First-principles data

## free-standing (10-10) film of hexagonal La2O3, space group P-3m1, 5 cation layers thick, pristine surface, indexed using lattice parameters 3.9, 3.9 and 6.1 Å
LDA on r2SCAN+rVV10 geometries results
remark: not checked against measurements
surface energy (mean of both faces): 1.6 J/m2
energy relative to the bulk hexagonal (P-3m1) phase: 474.8 meV per cation
magnitude of the difference between its faces' vacuum levels: 0.03 eV

## a free-standing (100) film of 8 cation layers cut from tetragonal (P42/nmc) HfO2, indexed on a 3.6 × 3.6 × 5.2 Å cell, with 1 × (O replaced by NH) on each face per 37 Å² cell
one-shot HSE06 on r2SCAN+rVV10 orbitals and geometries results
remark: not checked against measurements; it may have no barrier to the lower form; only metastable
surface energy (mean of both faces, relative to the crystal and free NH3 and H2O at 0 K): 1.9 J/m2
energy relative to the bulk monoclinic (P21/c) phase and free NH3 and H2O at 0 K: 708.0 meV per cation